* SiClI* → SiCl* + I* on the Si-terminated (10$\bar{1}$1) surface of hexagonal MoSi$_2$: harmonic transition-state theory on optB88-vdW//rev-vdW-DF2 (remark: the same calculation in rev-vdW-DF2 missed its lab check on barriers; the surface itself rearranges; the saddle has no imaginary mode on a rigid slab; the barrier may be too low, as DFT didn't follow the whole path) log10 k$_{fwd}$ (s⁻¹) at 200 °C 8.7, log10 k$_{fwd}$ (s⁻¹) at 300 °C 9.4, log10 k$_{fwd}$ (s⁻¹) at 400 °C 9.9, base-10 logarithm of the per-site reverse rate constant in s⁻¹ at 300 °C and unit coverages 5.5
* freestanding polar orthorhombic (Pmn2_1) HfO$_2$ (110) slab with 5 cation layers, clean surfaces, biaxial strain ε = -3%, indices of the 3.4 × 5.1 × 3.8 Å bulk cell: PBEsol on r2SCAN+rVV10 geometries (remark: not checked against measurements) specific surface energy (mean of both faces, relative to the equally strained crystal) 1.14 J m⁻², energy above the unstrained bulk P21/c phase 487.5 meV per cation, E$_{bulk}$(parent crystal, same strain) − E$_{bulk}$(monoclinic P21/c, unstrained) 175.6 meV per cation, absolute vacuum-level difference between the two surfaces 0.00 eV
* amorphous InGaZnO$_4$ generated with a cooling rate of 270 K/ps, Zn atom (bonded to 4 O; 3.50 Å from the defect) at an O vacancy holding one H (charge +1; as H on metal; the missing O was bonded to 2 In and 1 Zn; nearest metals Zn at 1.9 Å, In at 2.1 Å, In at 2.3 Å, Ga at 3.2 Å and Ga at 3.3 Å): HSE06 on r2SCAN geometries (remark: such values missed their lab check; a learned potential made the glass) ⁶⁷Zn NQCC (C_Q) 31.9 MHz
* amorphous TiO$_2$ with 4.1 OH per 100 Å² of surface, reaction O-H* + Ru(EtCp)(dmpd) → O-Ru(dmpd)* + EtCpH (Ru(EtCp)(dmpd) = (2,4-dimethylpentadienyl)(ethylcyclopentadienyl)ruthenium), supercell area of 1.46 nm²: HSE06-D3(BJ)//r2SCAN+rVV10 (remark: r2SCAN+rVV10 missed its lab check on barriers; one patch of a glass that a learned potential made) barrier height measured from the adsorbed state 1.85 eV, E$_{TS}$ − E(separated reactants) 0.15 eV
* 50 cat% Zr-doped t-HfO$_2$ (P42/nmc) with dopants filling, one after another, neighboring cation layers normal to the polar-phase a axis, Hf$_{16}$Zr$_{16}$O$_{64}$ supercell, cell shape and volume relaxed to zero stress: r2SCAN+rVV10 Bader charge of Zr (average) 2.70 e, Bader charge of Hf (average) 2.74 e, Bader charge of O (average) -1.36 e
* tetragonal Ni$_4$Nb$_5$P$_4$ (I4/m), structure optimized with r2SCAN: r2SCAN + spin-orbit coupling + Boltzmann transport with a constant mean free path (remark: the same calculation in r2SCAN missed its lab check; a component's sign depends on the scattering that is assumed) ordinary low-field Hall coefficient R$_H$ for B ∥ a at 295 K (negative for electrons) 1.38 ×10⁻¹⁰ m³/C, initial slope dρ_H/dB of the ordinary Hall resistivity at 295 K for B ∥ c (negative if electron-like) 2.38 ×10⁻¹⁰ m³/C, directionally averaged low-field Hall coefficient R$_0$ at T = 295 K 1.71 ×10⁻¹⁰ m³/C
* 4H-carborundum, F on the C site adjacent to B on the Si site, 4H polytype, charge 0, on the C site with 4 Si at 1.89 Å and the Si site with 4 C at 1.89 to 1.90 Å, atom: B with 3 C at 1.64 to 1.66 Å, part of the defect: DFT (r2SCAN) net Bader charge on B in the ground state 1.82 e
* HfO$_2$:Mg (Pca2₁, 3.12% cation-site substitution, 1.56% of O sites vacant for charge balance), (001) thin film, in-plane biaxial strain +3%, one Hf$_{31}$MgO$_{63}$ quasirandom supercell, homogeneous ferroelectric switching along the Pbcm path in which O²⁻ penetrates the cation planes: r2SCAN+rVV10 mean anion travel with respect to the cation sublattice 0.767 Å, effective charge per anion over the polarisation reversal path -2.08 e
* ion-pair dissociation of gaseous PdS into Pd⁺ and S⁻ by electron impact: B2GP-PLYP-D3(BJ)//ωB97X-D3(BJ) (remark: not checked against measurements; includes a large, rough spin-orbit shift) thermochemical onset at 0 K 9.04 eV
* orthorhombic Pt$_3$Ge$_2$ (Cmcm), after r2SCAN structural relaxation, unit cell with a < c < b: LAK + Boltzmann transport with a constant mean free path (remark: the same calculation in r2SCAN missed its lab check; a component's sign depends on the scattering that is assumed) ordinary low-field Hall coefficient R$_H$ for B ∥ a at 295 K (negative for electrons) 0.223 ×10⁻¹⁰ m³/C, ordinary Hall effect (OHE) coefficient in a weak b-axis magnetic field at 295 K (negative for electrons) -0.379 ×10⁻¹⁰ m³/C, initial slope dρ_H/dB of the ordinary Hall resistivity at 295 K for B ∥ c (negative if electron-like) -1.30 ×10⁻¹⁰ m³/C, directionally averaged low-field Hall coefficient R$_0$ at T = 295 K -0.485 ×10⁻¹⁰ m³/C
* the gas-phase reaction SiMe3(OiPr) → SiMe2(OiPr) + Me: a collision-limit estimate on r2SCAN-D4//PBE0-D3(BJ) (remark: not checked against measurements) log10 of the upper-bound first-order rate constant (s⁻¹) in the high-pressure limit at 200 °C -20.8, log10 of the upper-bound first-order rate constant (s⁻¹) in the high-pressure limit at 300 °C -13.9, log10 of the upper-bound first-order rate constant (s⁻¹) in the high-pressure limit at 400 °C -9.0
* gas-phase reaction SiH3Me → SiH2 + CH4: CCSD(T)//PBE0-D3(BJ) (remark: the same calculation in ωB97M-V missed its lab check) one-step enthalpic barrier at 298 K 299.4 kJ/mol